DFT results

r2SCAN meta-GGA run on Sr16Cu8O23 in P-1 finished: elastic tensor component C11 = 208 GPa, elastic tensor component C12 = 69.1 GPa, elastic tensor component C13 = 65.7 GPa, elastic tensor component C22 = 170 GPa, elastic tensor component C23 = 65.1 GPa, elastic tensor component C33 = 159 GPa
r2SCAN+rVV10 run on ordered VTe₀.₅Se₁.₅ in Pm finished: elastic tensor component C11 = 105 GPa, elastic tensor component C12 = 31.6 GPa, elastic tensor component C13 = 22.4 GPa, elastic tensor component C22 = 121 GPa, elastic tensor component C23 = 22.9 GPa, elastic tensor component C33 = 38.6 GPa
r2SCAN+rVV10 run on Hg(NO3)I in Pnma finished: elastic tensor component C44 = 3.1 GPa, elastic tensor component C55 = 9.5 GPa, elastic tensor component C66 = 3.6 GPa
r2SCAN+rVV10 run on Ba₂SiS₄ (barium orthothiosilicate) in Pnma finished: elastic tensor component C11 = 78.8 GPa, elastic tensor component C12 = 30.4 GPa, elastic tensor component C13 = 33.6 GPa, elastic tensor component C22 = 85.9 GPa, elastic tensor component C23 = 20.1 GPa, elastic tensor component C33 = 54.8 GPa
r2SCAN meta-GGA run on Rh₅PtAl₆ in Cmmm finished: elastic tensor component C11 = 343 GPa, elastic tensor component C12 = 128 GPa, elastic tensor component C13 = 182 GPa, elastic tensor component C22 = 341 GPa, elastic tensor component C23 = 183 GPa, elastic tensor component C33 = 245 GPa
r2SCAN+rVV10 run on Mn(SCN)₂ (manganese thiocyanate) in C2/m finished: elastic tensor component C46 = 1.5 GPa
r2SCAN+rVV10 run on Cs₂Mg(SCN)₄·2H₂O in C2/c finished: elastic tensor component C46 = 2.7 GPa
r2SCAN meta-GGA run on CrPd₆Cu in P4/mmm finished: elastic tensor component C11 = 219 GPa, elastic tensor component C12 = 150 GPa, elastic tensor component C13 = 151 GPa, elastic tensor component C33 = 216 GPa, elastic tensor component C44 = 78.9 GPa, elastic tensor component C66 = 80.2 GPa
r2SCAN meta-GGA run on Sr₂Rh₄PtB₄ in Fmmm finished: elastic tensor component C11 = 340 GPa, elastic tensor component C12 = 90.2 GPa, elastic tensor component C13 = 93.2 GPa, elastic tensor component C22 = 244 GPa, elastic tensor component C23 = 112 GPa, elastic tensor component C33 = 350 GPa
r2SCAN meta-GGA run on SrO₂ (strontium dioxide) in Immm (remark: elastically unstable) finished: elastic tensor component C11 = 138 GPa, elastic tensor component C12 = 74.8 GPa, elastic tensor component C13 = 50.7 GPa, elastic tensor component C22 = 113 GPa, elastic tensor component C23 = 27.7 GPa, elastic tensor component C33 = 216 GPa
r2SCAN meta-GGA run on SrLaCuGaO₅ in Cm finished: elastic tensor component C44 = 53.0 GPa, elastic tensor component C55 = 56.9 GPa, elastic tensor component C66 = 53.1 GPa, elastic tensor component C15 = -7.6 GPa, elastic tensor component C25 = 7.1 GPa, elastic tensor component C35 = -3.8 GPa
r2SCAN+rVV10 run on antimonselite (antimony(III) selenide) finished: elastic tensor component C11 = 30.0 GPa, elastic tensor component C12 = 15.7 GPa, elastic tensor component C13 = 14.5 GPa, elastic tensor component C22 = 83.1 GPa, elastic tensor component C23 = 23.2 GPa, elastic tensor component C33 = 43.0 GPa